First-principles data

Q: What does RPBE-D3//r2SCAN+rVV10 give for 1,3-dimethylimidazol-2-ylidene adsorbed on amorphous SiO2 with 4.1 Si-CH3 per nm² (coverage 0.69 × 10¹⁴ cm⁻², molecular state) (remark: not checked against measurements; one small patch, and a learned potential made the glass)?
A: The E_ads (negative for stable adsorption) is -0.77 eV.